Simulation summary

Q: What does r2SCAN give for In₂PSb in R3m, rhombohedral (+1% equibiaxial strain in (0001))?
A: The computed electronic band gap is 0.00 eV.

Q: What does PBE0@PBE give for In2TeSe in R3m (-4.5% biaxial strain in the (0001) plane, other dimensions held)?
A: The computed electronic band gap is 1.76 eV.

Task: estimate the LDA result for AlB2-type tantalum diboride in P6/mmm, hexagonal (+1.5% equibiaxial strain in (0001)).
Answer: computed electronic band gap 0.00 eV
Measurements on unstrained TaB2 (P6/mmm) find a band gap of 0 eV (metallic, no gap).

Q: What does revTPSS give for TiCoMoAl in F4̄3m, cubic (remark: doubtful: the cell isn't fully relaxed)?
A: The computed electronic band gap is 0.00 eV.